Simulation summary

Q: What does r2SCAN+rVV10 give for an F atom (bonded to Si; F-Si 1.59 Å; one of 2 alike) of intact adsorbed SiF4 on surface-hydroxylated m-HfO₂(001) (7.6 OH_br/nm²) (at a coverage of 0.95/nm²)?
A: The height above the adsorbate-free surface's top heavy atom is 2.3 Å.

Task: estimate the r2SCAN+rVV10 result for a Cl atom (bonded to Nb; Cl-Nb 2.44 Å) of intact adsorbed NbCl5 on pristine (0001) facet of α-phase Al₂O₃ (at a coverage of 0.73/nm²) (remark: at best metastable, as a reacted form is lower).
Answer: height above the adsorbate-free surface's top heavy atom 4.1 Å

Task: estimate the r2SCAN+rVV10 result for a Cl atom (bonded to Si, and to Zr of the surface; Cl-Si 2.20 Å, Cl-surface Zr 2.71 Å) of intact adsorbed SiHCl3 on bare monoclinic ZrO2(-111) (coverage 0.75 per nm²) (remark: at best metastable, as a reacted form is lower).
Answer: height above the adsorbate-free surface's top heavy atom 1.6 Å